compound, case, functional, remark, result
"AlN(10-10), with one NH2 on each top Al and one H on each top N", "F atom (bonded to W; one of 6 alike) of intact adsorbed WF6, coverage 1.08 per nm²", PBEsol ΔSCF on r2SCAN+rVV10 geometries, "its lab check passed, but had no case like this; at best metastable, as a reacted form is lower; a bond of the surface opens", "F 1s BE (vs. E_vac of the adsorbate-free surface, one-point calibration to experiment) 688.37 eV"
(2×2) phase of fcc-site O on Ir(111) at 1/4 ML coverage, "F atom (bonded to Si, and to Ir of the surface) of intact adsorbed SiMe3F, coverage 0.98 per nm²", RPBE ΔSCF on r2SCAN+rVV10 geometries, "its lab check passed, but had no case like this", "F 1s core-level binding energy (CLBE, Fermi-level reference, aligned to one measured peak) 685.42 eV"
am-HfO₂ with a surface F concentration of 6.7 at./nm², "F atom (bonded to Hf of the surface; one of 2 alike) of reacted NF3 (split into NO (with O from the slab, with no bond to the surface) and 3 × F (on Hf)), coverage 0.84 per nm²", PBEsol ΔSCF on r2SCAN+rVV10 geometries, "its lab check passed, but had no case like this; one small patch, and a learned potential made the glass; the surface is metastable, as it has a lower form; other products may be lower", "F 1s BE (vs. E_vac of the adsorbate-free surface, one-point calibration to experiment) 690.01 eV"
bare (110) face of GaAs, "F atom (bonded to Ga of the surface) of reacted XeF2 (split into Xe (with no bond to the surface), F (on Ga) and F (on As)), coverage 0.74 per nm²", HSE06 ΔSCF on r2SCAN+rVV10 geometries, "its lab check passed, but had no case like this; other products may be lower", "F 1s BE (vs. E_vac of the adsorbate-free surface, one-point calibration to experiment) 688.07 eV"
"fluorinated w-ZnO(101̄0), 11.9 F nm⁻²", "F atom (in F6W; bonded to W, and to 2 Zn of the surface) of reacted WF6 (split into F5W (on O and Zn) and F (on Zn)), coverage 0.75 per nm²", r2SCAN ΔSCF on r2SCAN+rVV10 geometries, "its lab check passed, but had no case like this; the surface is metastable, as it has a lower form; other products may be lower", "F 1s BE (vs. E_vac of the adsorbate-free surface, one-point calibration to experiment) 692.11 eV"
SiO₂/Si(001) (model 4), added F atom (bonded to 1 Si at 1.57 Å; 4.2 Å into the amorphous SiO2 from the interface) at a Si dangling bond (backed by three O) with added F (charge 0; 4.0 Å into the amorphous SiO2 from the interface) in a stack, HSE06 ΔSCF, atoms' shifts narrowly missed their lab check; one small model of the interface, "F 1s peak position in binding energy (zero at the Si VBM, one-point experimental calibration) 686.17 eV"
bixbyite (Ia-3) In₂O₃ with a hydroxylated (111) face carrying bridging OH at an areal density of 3.4 nm⁻², "F atom (in C2F3O2; bonded to C; one of 3 alike) of the adsorbed product of the step OH* + CF3COOH → O2CCF3* + H2O, coverage 0.56 per nm²", r2SCAN ΔSCF on r2SCAN+rVV10 geometries, "its lab check passed, but had no case like this; the product may have lower forms", "F 1s BE (vs. E_vac of the adsorbate-free surface, one-point calibration to experiment) 692.94 eV"
fluorinated bixbyite Y₂O₃(111) slab with 3.1 bridge-site F atoms per nm² of surface, "F atom (in C5HF6O2; bonded to C; 3.2 Å above the adsorbate-free surface's top heavy atom; one of 3 alike) of reacted hexafluoroacetylacetone (enol) (split into C5HF6O2 (on Y) and H (on O)), coverage 0.52 per nm²", PBEsol ΔSCF on r2SCAN+rVV10 geometries, "its lab check passed, but had no case like this; other products may be lower", "F 1s BE (vs. E_vac of the adsorbate-free surface, one-point calibration to experiment) 693.28 eV"
bare (0001)-oriented β-Si₃N₄ surface, "F atom (in F3Si; bonded to Si; one of 2 alike) of reacted SiF4 (split into F3Si (on N and Si) and F (on Si)), coverage 0.67 per nm²", HSE06 ΔSCF on r2SCAN+rVV10 geometries, "its lab check passed, but had no case like this; the surface is metastable, as it has a lower form; other products may be lower", "F 1s BE (vs. E_vac of the adsorbate-free surface, one-point calibration to experiment) 693.14 eV"
bare Co(0001) surface, "F atom (in F2S; bonded to S; one of 2 alike) of reacted SF4 (split into F2S (on Co) and 2 × F (on Co)), coverage 1.19 per nm²", RPBE ΔSCF on r2SCAN+rVV10 geometries, "its lab check passed, but had no case like this; other products may be lower", "F 1s core-level binding energy (CLBE, Fermi-level reference, aligned to one measured peak) 684.37 eV"
SiO2 on the polar faces of GaN, added F atom (bonded to 1 Si at 1.68 Å and 1 Ga at 2.12 Å with an angle of 118°; 1.0 Å into the amorphous SiO2 from the interface at the Ga face (0001) of GaN) at an O vacancy with added F (charge +1; 1.0 Å into the amorphous SiO2 from the interface at the Ga face (0001) of GaN) in a stack, r2SCAN ΔSCF on HSE06 geometries, atoms' shifts narrowly missed their lab check; one small model of the interface, "fluorine 1s core-electron binding energy (ref. GaN VBM, single-line experimental calibration) 685.75 eV"
bare anatase TiO2(101), "F atom (bonded to C; one of 5 alike) of intact adsorbed hexafluoroacetylacetone (enol), coverage 0.86 per nm²", PBEsol ΔSCF on r2SCAN+rVV10 geometries, "its lab check passed, but had no case like this; at best metastable, as a reacted form is lower", "F 1s BE (vs. E_vac of the adsorbate-free surface, one-point calibration to experiment) 693.59 eV"